formula & space group & theory & result \\
\hline
Sc4Fe3Ga16 & P4/mmm & DFT (r2SCAN) & calculated bandgap 0.00 eV \\
Y$_6$AsSe$_5$ & C2/m & DFT (r2SCAN) & Drude plasma frequency 4.39 eV; root-mean-square Fermi velocity 6.47 ×10⁵ m/s; figure of merit ρ$_{0λ}$ 17.6 ×10⁻¹⁶ Ω m²; minimum plasma frequency 3.97 eV; largest principal value of ω$_p$ 4.69 eV; resistivity scaling figure of merit ρλ for the best axis 15.8 ×10⁻¹⁶ Ω m² \\
C$_{26}$H$_{26}$Cu$_2$N$_8$O$_8$ & P-1 & hybrid DFT (HSE06) & calculated minimum direct band gap 4.02 eV \\
Ti$_3$TaRh$_4$ & Pmma & DFT (r2SCAN) & energy width ΔE of the hyperbolic window 0.00 eV; mean interband ε″ (800–2500 nm) 47 \\
YAgOTe & P4/nmm & hybrid DFT (HSE06) & calculated minimum direct band gap 2.17 eV; calculated electronic band gap E$_g$ with SOC included 1.92 eV; calculated E$_g$^dir (with SOC) 1.92 eV \\
AgScSn$_2$Te$_4$ & P2/m & r2SCAN+rVV10 & calculated bandgap 0.00 eV \\
HoMn$_2$ & P6$_3$/mmc & DFT (r2SCAN) & minimum Mn–Mn interatomic distance 2.73 Å; shortest Ho–Mn bond length 3.22 Å \\
Au$_8$Sn$_2$Ge & C2/m & DFT (r2SCAN) & CIELAB lightness 88; CIE 1976 a* coordinate 0.00; b* 7; C*$_{ab}$ 7 \\
BaSrSnBr$_6$ & P4$_2$nm & r2SCAN+rVV10 & calculated bandgap 3.70 eV \\
La$_2$Pt$_4$Ga$_3$As & P-4m2 & DFT (r2SCAN) & density of states at the Fermi level with spin-orbit coupling 0.52 per eV per atom \\
Cs$_3$AgPo & P6$_3$/m & r2SCAN+rVV10 & solar absorptivity of the opaque material 78 %; visible light transmittance of a 10 nm film 80 %; energy width ΔE of the hyperbolic window 0.53 eV; mean interband ε″ (800–2500 nm) 0.88 \\
AgSbH$_2$F$_8$ & P-1 & r2SCAN+SOC & hole-band spin splitting 0.00 meV; spin-splitting parameter α of the valence band 0.00 eV Å; spin-splitting energy ΔE (CB) 0.00 meV; CB spin-splitting coefficient α 0.00 eV Å \\
CaPtAl4 & Pmma & DFT (r2SCAN) & mean interband ε″ (800–2500 nm) 18 \\
VWRh$_2$ & P4/mmm & DFT (r2SCAN) & volume-normalised absorption cross-section of a small spherical particle in water over 400–700 nm 8.5 μm²/μm³; volume-normalised absorption cross-section of a small spherical particle in water over 700–1350 nm 4.2 μm²/μm³ \\
C13H14N6O2 & P-1 & r2SCAN+rVV10 & volume 9.1 Å³ per atom \\
YRu$_4$Sn$_6$ & I-42m & DFT (r2SCAN) & imaginary part of the interband dielectric function at 0.5 eV 24; imaginary part of the interband dielectric function at 0.75 eV 11; imaginary part of the interband dielectric function at 1 eV 14; imaginary part of the interband dielectric function at 1.25 eV 19; imaginary part of the interband dielectric function at 1.5 eV 18; imaginary part of the interband dielectric function at 2 eV 14 \\